When the (0 0 1) facet of alumotantite (aluminum tantalate) is calculated with DFT-r2SCAN, the IP is 8.13 eV.

When CoPt2 [I4/mmm] is calculated with DFT-r2SCAN, the net spin moment is 0.92 Bohr magnetons per atom.

We ran an NMR calculation (GIPAW in r²SCAN-L, calibrated on measured shifts) on Be2PH [#166] (element: P) and found that its δ_iso(³¹P) is -499 ppm.

We ran DFT-r2SCAN on Li2GeS3 [P61] and found that its energy of the next band above the CBM at the same k-point, relative to the CBM is 0.57 eV, its minimum energy spacing between the highest and second-highest valence bands near the band edge is 0.11 eV, its hole effective mass in the lightest direction is 0.72 m₀, its mh* along the heaviest direction is 3.73 m₀, its energy separation between the VBM and the opposite-spin valence band edge is 0.00 eV and its splitting between the top two valence bands at the VBM is 0.31 eV.